Crystal & Space group & System & Method & Remark & Result \\
\hline
Ag2HgSiSe3Te & Cm & - & HISS+SOC & - & computed bandgap 1.11 eV \\
Pb3CdS4 & Imm2 & (100) surface, 4.1 Å film & HSE12+SOC & - & computed bandgap 2.92 eV \\
K2PtC6N6 & P-31m & - & r²SCAN & - & computed largest gap near E_F 6.055 eV; computed ε(lowest unoccupied) − ε(highest occupied) 6.055 eV \\
Sr2Pd5P2 (strontium palladium phosphide) & P4/mmm & - & HSE06 & - & DOS near E_F (about ±0.4 eV) 0.285 states/eV per atom \\
TaSi (tantalum silicide) & P2_13 & (001) slab, 10.0 Å thin film & r²SCAN & - & workfunction 4.07 eV \\
RbFeS2 (rubidium iron sulfide) & C2/m & Br-for-S substitution (Br_S) (2-fold site), 1 of 20 replaced & PBEsol & doubtful & total spin moment per cell 0.023 μ_B; maximum local spin moment 2.449 μ_B \\
CaPdIn2 & Cmcm & (001) surface, 11.6 Å film & HSE03 & - & workfunction 4.05 eV \\
intermetallic MoIr5(010) slab & C2/m & 7.7 Å thin film & r²SCAN & - & DOS near E_F (about ±0.2 eV) 1.032 states/eV per atom \\
intermetallic TiTaMoRh(110) slab & F-43m & 4.4 Å thin film & MGGAC & - & workfunction 4.46 eV \\
Ti4TaMn & C2/m & (010) surface, 8.9 Å film & r²SCAN & - & workfunction 4.38 eV \\
intermetallic Y2IrNi3 & R-3m & neutral vacancy on the Ir sublattice (V_Ir), 24-atom simulation cell & PBEsol & - & DOS near E_F (about ±0.4 eV) 0.795 states/eV per atom \\
In2Ga3AlSb6 & P-4m2 & - & PET-MAD-S 1.6 (machine-learned potential) & - & isotropic shear modulus μ (Hill approximation) 24.73 GPa; Young's modulus (Voigt–Reuss–Hill average) 62.91 GPa; elastic stiffness c11 83.40 GPa; elastic stiffness c12 18.83 GPa; elastic stiffness c13 35.21 GPa; elastic stiffness c33 68.71 GPa \\
intermetallic MgSc3Fe2(110) slab & P4/mmm & 6.6 Å thin film & HSE06 & - & DOS near E_F (about ±0.2 eV) 0.369 states/eV per atom; spin polarization near the Fermi level 33.40 %; maximum local spin moment 2.796 μ_B \\
intermetallic RuRh5Pd2 & I4/mmm & neutral Rh-on-Pd antisite (Rh_Pd), relative to the pure elements, supercell of 32 atoms & rev-vdW-DF2 & doubtful: it includes the strain energy of another functional's geometry & E_f -0.07 eV \\
NiAs-type TiSe & P63/mmc & Cu substituting for Ti, 1 in 18 & PBEsol & - & DOS near E_F (about ±0.4 eV) 0.682 states/eV per atom \\
intermetallic Y3ScAg2 & P4/mmm & - & HSE06 & doubtful: it includes the strain energy of another functional's geometry & E_f -0.19 eV atom⁻¹ \\
Pt4S3Se5 & Cm & two-dimensional crystal, 2 layers thick & mTASK & - & computed lowest direct bandgap 1.410 eV \\
intermetallic Sr2Pt4CuAl3 & P-4m2 & - & HSE12 & - & DOS near E_F (about ±0.4 eV) 0.355 states/eV per atom \\
Ga2S5 (gallium sulfide) & I4/m & - & PET-MAD-S 1.6 (machine-learned potential) & - & elastic stiffness c44 22.98 GPa; highest zone-center phonon frequency of the computed cell 411.4 cm^-1; VRH Poisson's ratio 0.145; longitudinal wave velocity of the polycrystalline aggregate 4.535 km/s; aggregate shear-wave velocity V_S 2.923 km/s; Debye temperature Θ_D from the average sound velocity 345.7 K \\
Co2TeO3Cl2 & P2_1/m & two-dimensional crystal, layer number N = 1 & HSE06 & - & E_vac − E_CBM 4.74 eV \\
Mo2Te3S & Cm & - & vdW-DF-cx & doubtful: it includes the strain energy of another functional's geometry & ΔE_mix vs. R3m MoS2 and R3m MoTe2 20.61 meV per atom \\
In2Ga3Al3P8 (indium gallium aluminum phosphide) & Pm & Ge-for-In substitution (Ge_In) (site 1 of 2), 1 of 4 replaced & vdW-DF-cx & doubtful: it includes the strain energy of another functional's geometry & substitutional energy 0.99 eV \\
intermetallic Ti2In & I4/mmm & vanadium-for-Ti substitution, 1 of 18 replaced & PBEsol & - & DOS near E_F (about ±0.4 eV) 1.023 states/eV per atom; spin polarization near the Fermi level -0.60 %; total spin moment per cell 0.449 μ_B; maximum local spin moment 0.785 μ_B \\
intermetallic Nb2V3Ru & Cmmm & - & r²SCAN & doubtful: two programs disagree under PBEsol & RI at 589 nm 3.265; extinction coefficient at 589 nm 4.276 \\